monoclinic C6H4F2 (P21/c, monoclinic) was studied in r2SCAN+rVV10, where its shortest C–H bond length equals 1.08 Å and its shortest C–F bond length equals 1.35 Å.